{"compound": "SnPo", "space_group": "F-43m", "system": "(110) surface, 12.7 Å film", "method": "mTASK", "ionization energy [eV]": 4.54}
{"compound": "wurtzite AlP", "space_group": "P63mc", "system": "(11-20) surface, 15.4 Å film", "method": "DFT-PBEsol", "ionization energy [eV]": 5.71}
{"compound": "Cd2HgSSe2", "space_group": "I-4m2", "system": "(100) facet, 4.3 Å film", "method": "DFT-PBEsol", "ionization energy [eV]": 5.47}
{"compound": "Ag2CuPS4", "space_group": "I-4", "system": "(100) surface, 8.3 Å film", "method": "hybrid DFT (HSE06)", "ionization energy [eV]": 6.27}
{"compound": "thenardite-type cadmium orthosilicate", "system": "(001) facet, 11.8 Å film", "method": "DFT (r2SCAN)", "ionization energy [eV]": 7.03}
{"compound": "CsBaIrH6", "space_group": "F-43m", "system": "(110) surface, 8.8 Å film", "method": "WC", "ionization energy [eV]": 4.06}
{"compound": "Rb2YScS4", "space_group": "P-3m1", "system": "(11-20) facet, 7.8 Å film", "method": "hybrid DFT (HSE06)", "ionization energy [eV]": 4.99}
{"compound": "PtTeSe4", "system": "neutral point defect V_Se (next to 1 Pt and 2 Te) in a sheet, 36-atom cell", "method": "hybrid DFT (HSE06)", "ionization energy [eV]": 5.49}
{"compound": "BaAu2SnS4", "space_group": "I222", "system": "(010) facet, 11.5 Å film", "method": "DFT (r2SCAN)", "ionization energy [eV]": 6.11}
{"compound": "KRhF6", "space_group": "R-3", "system": "(11-20) facet, 7.5 Å film", "method": "HSE12s", "ionization energy [eV]": 10.48}
{"compound": "InSe3", "space_group": "P1", "system": "sheet, 2 layers", "method": "optB88-vdW", "remark": "doubtful", "ionization energy [eV]": 4.85}
{"compound": "BaSnNb2O8", "space_group": "C2/m", "system": "(100) surface, 13.5 Å film", "method": "hybrid DFT (HSE06)", "ionization energy [eV]": 6.88}
{"compound": "copper(II) tetracyanidoborate", "system": "neutral point defect V_C (site 1 of 3) in a sheet, 19-atom cell", "method": "DFT (LDA)", "remark": "doubtful", "ionization energy [eV]": 8.06}
{"compound": "RbBaBr3", "space_group": "Pmmn", "system": "(100) facet, 7.3 Å film", "method": "DFT (r2SCAN)", "ionization energy [eV]": 5.66}
{"compound": "YbAl2Ge2", "space_group": "P-3m1", "system": "(0001) surface, 13.5 Å film", "method": "MGGAC", "remark": "4f levels left out", "ionization energy [eV]": 4.70}
{"compound": "Tl5BiTe4", "system": "slab cut parallel to the (110) plane, about 9 Å thick (on the ordered crystal's own axes), with Ag for the outermost Tl", "method": "DFT-PBEsol", "ionization energy [eV]": 4.77}
{"compound": "MgZnTe2", "system": "(110) film, about 11 Å thick, with S for the outermost Te", "method": "DFT (r2SCAN)", "ionization energy [eV]": 5.58}
{"compound": "HCdOF", "system": "slab cut parallel to the (010) plane, about 11 Å thick (on the ordered crystal's own axes), with Cl for the outermost F", "method": "DFT (r2SCAN)", "ionization energy [eV]": 7.67}
{"compound": "YBiO3", "space_group": "R-3", "system": "(0001) facet, 9.8 Å film", "method": "rSCAN", "ionization energy [eV]": 6.46}
{"compound": "AlSiCN", "space_group": "P3m1", "system": "(11-20) surface, 10.8 Å film", "method": "DFT-PBEsol", "ionization energy [eV]": 5.30}
{"compound": "yttrium orthotantalate", "space_group": "I4_1md", "system": "(110) facet, 4.9 Å film", "method": "DFT-PBEsol", "ionization energy [eV]": 7.64}
{"compound": "Cu2HgSiSeTe3", "space_group": "Cm", "system": "(010) facet, 4.3 Å film", "method": "DFT (r2SCAN)", "remark": "doubtful: the cells may differ in a second way, such as a distortion that only some of them made, so their differences needn't come from the stated change", "ionization energy [eV]": 5.42}
{"compound": "SrSnS2", "space_group": "Pmn2_1", "system": "(100) facet, 8.3 Å film", "method": "HLE17", "ionization energy [eV]": 5.52}
{"compound": "SrTa2O6", "space_group": "P-31m", "system": "(11-20) surface, 5.3 Å film", "method": "DFT (r2SCAN)", "ionization energy [eV]": 6.93}
{"compound": "BaBi2O6", "space_group": "P-31m", "system": "(11-20) facet, 5.6 Å film", "method": "N12-SX", "ionization energy [eV]": 8.23}
{"compound": "Li2RaGeSe4", "space_group": "I-42m", "system": "(100) facet, 3.5 Å film", "method": "DFT-PBEsol", "ionization energy [eV]": 5.56}
{"compound": "Sr2HfS4", "space_group": "Pbam", "system": "(100) facet, 18.2 Å film", "method": "rev-vdW-DF2", "ionization energy [eV]": 5.39}
{"compound": "SrVZnF6", "space_group": "P312", "system": "(11-20) facet, 10.8 Å film", "method": "vdW-DF-cx", "ionization energy [eV]": 3.03}
{"compound": "BaZn2Sb2", "space_group": "P-3m1", "system": "(11-20) facet, 6.8 Å film", "method": "optB88-vdW", "ionization energy [eV]": 3.38}
{"compound": "In3Al2AsSb4", "space_group": "C2", "system": "(100) facet, 5.0 Å film", "method": "DFT (LDA)", "ionization energy [eV]": 4.85}
{"compound": "Ag2GeSTe2", "space_group": "Cmc2_1", "system": "(100) facet, 6.5 Å film", "method": "DFT-PBEsol", "ionization energy [eV]": 5.13}
{"compound": "CsK2CdF5", "space_group": "Immm", "system": "(100) facet, 8.7 Å film", "method": "DFT (r2SCAN)", "ionization energy [eV]": 6.03}